Computed values

Compound & Symmetry & measured & Method & K$_{0}$ [GPa] \\
\hline
Zn$_{3}$Cd$_{2}$MgTe$_{6}$ & #25 & - & PET-OMat-S (machine-learned potential) & 38 \\
β-gallium nitride & - & GaN (hexagonal, P63mc): bulk modulus = 188 GPa & r2SCAN & 196 \\
AlMg$_{2}$NaSe$_{4}$ & #121 & - & SG4 & 35 \\
Pt$_{3}$Ag$_{2}$IrMo$_{2}$ & #25 & - & PET-OMat-S (machine-learned potential) & 214 \\
Ag$_{3}$Ir$_{4}$W & #139 & - & r2SCAN & 223 \\
TiGeO4 & Cmmm & - & SevenNet-0 (machine-learned potential) & 190 \\
Ti2PBi & P63/mmc & - & vdW-DF2 & 85 \\
V5MoRu4 & P4/mmm & - & PBEsol & 269 \\
Nb$_{3}$Ta$_{8}$ & #12 & - & SevenNet-l3i5 (machine-learned potential) & 192 \\
NbSi$_{7}$C$_{8}$ & #156 & - & PET-OMat-S (machine-learned potential) & 202 \\
GaZn$_{2}$AgSe$_{4}$ & #6 & - & PET-OMat-S (machine-learned potential) & 50 \\
CsCl-type BiTh & - & - & PBEsol & 82 \\